Calculated properties

crystal, symmetry, functional, theoretical smallest direct gap [eV]
rubidium potassium bismuth arsenide (RbKBiAs), "P212121, No. 19", HSE06, 1.00